- Sn3GeO8 (Immm), Sb on Sn's site, site 2a at 0 0 0, in the growth that favours it most: r2SCAN with HSE06 band edges (remark: further charges may be stable) formation energy with Fermi level in mid gap -1.27 eV
- WCoRu (Ima2, No. 46): r2SCAN Curie Weiss temperature 14 K
- Co₂IrO₆ (P4₂/mnm, No. 136), recoil-free γ-ray resonance absorption by iridium-193: r2SCAN quadrupole splitting (Ir) -5.50 mm/s, field gradient Vzz (Ir) -35.6 ×10²¹ V/m², field gradient's asymmetry (Ir) 0.14
- BaAu₂SiS₄ (I222, No. 23): r2SCAN+rVV10 rms displacement at 298 K (Si, a) 0.095 Å, rms displacement at 298 K (Si, b) 0.108 Å, rms displacement at 298 K (Si, c) 0.125 Å, rms displacement at 298 K (S, a) 0.117 Å, rms displacement at 298 K (S, b) 0.123 Å, rms displacement at 298 K (S, c) 0.138 Å
- Rb₆Cl₅ (C2/m, No. 12): HSE06 calculated least direct gap 0.95 eV
- ordered Hf₀.₂₅Zr₀.₇₅O₂ (I4̄2m, No. 121), substitutional niobium on the hafnium site: r2SCAN with HSE06 band edges transition level above valence band (+1/0) 4.27 eV, transition level below conduction band (+1/0) 1.56 eV, transition level below conduction band (0/-1) 1.20 eV
- LiLa₂IrO₆ (P2₁/c, No. 14): r2SCAN rms displacement at 298 K (Li, a) 0.120 Å, rms displacement at 298 K (Li, b) 0.118 Å, rms displacement at 298 K (Li, c) 0.111 Å, rms displacement at 298 K (La, a) 0.082 Å, rms displacement at 298 K (La, b) 0.083 Å, rms displacement at 298 K (La, c) 0.079 Å
- alpha-MgAgSb, magnesium interstitial, at the allowed chemical potentials that minimize its formation energy: r2SCAN with HSE06 band edges (remark: further charges may be stable) formation energy with Fermi level at valence band top (charge +2) 1.20 eV, formation energy with Fermi level at valence band top (charge +1) 1.48 eV, formation energy with Fermi level at valence band top (charge 0) 1.78 eV
- monoclinic LaTaO₄, lanthanum vacancy defect: HSE06 transition level above valence band (+3/+2) 0.57 eV
- Gd₀.₁₂₅Y₀.₈₇₅AlO₃ (Pnma, No. 62), configurationally random alloy: r2SCAN mixing energy 0.7 meV/atom, net spin moment 0.00 μB/atom
- cubic C(111) with a trigonal Mg₄Ta₂O₉(0001) overlayer: r2SCAN+rVV10 work of separation 0.54 J/m², shortest distance across 2.55 Å
- FeGaGe (Fddd, No. 70): r2SCAN + spin-orbit coupling magnetic anisotropy constant 0.21 MJ/m³, magnetic anisotropy energy 0.057 meV per magnetic atom
- ThNBr (P4/nmm, No. 129), nitrogen-on-bromine antisite, at the allowed chemical potentials that minimize its formation energy: r2SCAN+rVV10 with HSE06 band edges (remark: further charges may be stable) formation energy with Fermi level at valence band top (charge +4) -0.92 eV, formation energy with Fermi level at valence band top (charge +3) -0.34 eV, formation energy with Fermi level at valence band top (charge +2) 0.34 eV
- ordered Ga₀.₂₅Al₀.₇₅N (Cm, No. 8), substitutional magnesium on the gallium site, at the allowed chemical potentials that minimize its formation energy: r2SCAN with HSE06 band edges (remark: further charges may be stable) formation energy with Fermi level in mid gap 0.66 eV
- K₂IrO₄ (C2/m, No. 12): r2SCAN quadrupole coupling size (Ir) 469 MHz, highest NQR line (Ir) 236 MHz
- SrP₈N₁₄ (Cmcm, No. 63), p-type conduction: r2SCAN + spin-orbit coupling Seebeck coefficient at 600 K (doping 1e+18 per cm³) 700 μV/K, Seebeck coefficient at 600 K (doping 1e+19 per cm³) 502 μV/K, Seebeck coefficient at 600 K (doping 1e+20 per cm³) 304 μV/K, Seebeck coefficient at 600 K (doping 1e+21 per cm³) 114 μV/K
- hcp Y (P63/mmc): rev-vdW-DF2 elastic constant C66 25.8 GPa [measured: C66 = 24.7 GPa (hexagonal, single crystal, 298 K)]
- BaAuZn₂Sn (I4mm, No. 107), recoil-free γ-ray resonance absorption by gold-197: r2SCAN quadrupole splitting (Au) -0.45 mm/s, field gradient Vzz (Au) -4.23 ×10²¹ V/m², field gradient's asymmetry (Au) 0.00
- Ba₆IrPd₂Au (R3, No. 146), recoil-free γ-ray resonance absorption by gold-197: r2SCAN quadrupole splitting (Au) -0.85 mm/s, field gradient Vzz (Au) -8.03 ×10²¹ V/m², field gradient's asymmetry (Au) 0.00
- Ni3TiS4 (P-43m): r2SCAN + spin-orbit coupling magnetic anisotropy constant 0.18 MJ/m³, magnetic anisotropy energy 0.057 meV per magnetic atom
- NaLi4AuO4 (C2/m): r2SCAN quadrupole coupling size (Au) 242 MHz, highest NQR line (Au) 122 MHz
- Na₂AgMnCl₅ (Cmc2₁, No. 36): r2SCAN+U Curie Weiss temperature -4.4 K
- Zr₂Nb₂Au (I4/mmm, No. 139): r2SCAN field gradient Vzz (Au) -21.5 ×10²¹ V/m², field gradient's asymmetry (Au) 0.00, quadrupole coupling size (Au) 284 MHz, highest NQR line (Au) 142 MHz
- Ca9CdO10 (C2/m), Cl on O's site, site 8j at 0.25 0.1 0.25, in the growth that favours it most: r2SCAN with HSE06 band edges (remark: further charges may be stable) formation energy with Fermi level at valence band top (charge +1) -0.91 eV